First-principles data

Compound & Space group & Case & Functional & Remark & Result \\
\hline
Ru$_2$RhCoAl$_4$ & R$\bar{3}$m, rhombohedral & neutral missing cobalt atom (v$_\text{Co}$), supercell of 32 atoms & SG4 & - & density of states within about 0.4 eV of the Fermi level 0.505 states/eV per atom \\
MgRh$_2$Ni & I$\bar{4}$m2, tetragonal & neutral magnesium on the rhodium site (Mg$_\text{Rh}$) (site 1 of 2), pure-element reservoirs, 32-atom supercell & HSE06 & doubtful: it includes the strain energy of another functional's geometry & formation energy -0.42 eV \\